Computed values

formula  symmetry  system  functional  cell volume per atom [Å3/atom]
Ca1 Co1 O8 S2  #12  uniaxial [100] strain of +1%  MACE-MPA-0 (machine-learned potential)  13.1